First-principles data

C24H20Mn3N10O10 in P-1
functional: HSE06 hybrid DFT
calculated band gap: 2.93 eV